First-principles data

Calculations on polar o-HfO2 co-doped on the cation sublattice with Y (3.12%) and V (3.12%) (σ = 0, single SQS configuration, Hf30YVO64) with r2SCAN+rVV10 yield an average Z*_Born(Y) of 4.04 e, an average Z*_Born(Hf) of 5.22 e, an average Z*_Born(V) of 5.65 e and an average Z*_Born(O) of -2.60 e.